formula, space group, method, site moments (W) [μB], site moments (B) [μB]
B3 Co10 W1, Fm3̄m, r2SCAN meta-GGA, -0.12, -0.08